Within r2SCAN+rVV10, Fm-3m Au(110) on C2/c LiTa3O8(110) (remark: this method failed a lab check: work of separation) is found to have a work of interfacial separation of 0.48 J m-2.